Computed values

Ruddlesden–Popper La<sub>2</sub>Ag<sub>2</sub>Ti<sub>3</sub>O<sub>10</sub> by r2SCAN → enthalpy of formation -2.9 eV atom⁻¹
YCo<sub>2</sub>B<sub>2</sub> (Fddd) by r2SCAN → enthalpy of formation -0.5 eV atom⁻¹